Calculated properties

DFT-r2SCAN run on Y12Ni6In [Im-3] (remark: metallic, and in good metals electrons carry most of the heat) finished: bulk over shear modulus = 2.03, longitudinal sound speed = 4.24 km/s, transverse sound speed = 2.31 km/s, mean sound speed = 2.58 km/s, Debye temperature = 265 K, minimum lattice thermal conductivity = 0.59 W/(m K)
r2SCAN+rVV10 run on tetragonal C10H4Cl8N2Zn [P4_2nm, no. 102] finished: bulk over shear modulus = 2.11, longitudinal sound speed = 3.26 km/s, transverse sound speed = 1.76 km/s, mean sound speed = 1.96 km/s, Debye temperature = 232 K, minimum lattice thermal conductivity = 0.59 W/(m K)
r2SCAN+rVV10 run on monoclinic La4CSe2S [P2/m, no. 10] (remark: metallic, and in good metals electrons carry most of the heat) finished: bulk over shear modulus = 1.80, longitudinal sound speed = 4.85 km/s, transverse sound speed = 2.74 km/s, mean sound speed = 3.04 km/s, Debye temperature = 307 K, minimum lattice thermal conductivity = 0.66 W/(m K)
r2SCAN+rVV10 run on triclinic Ag2SrSiSe3S [P1, no. 1] finished: bulk over shear modulus = 2.72, longitudinal sound speed = 3.68 km/s, transverse sound speed = 1.83 km/s, mean sound speed = 2.05 km/s, Debye temperature = 212 K, minimum lattice thermal conductivity = 0.49 W/(m K)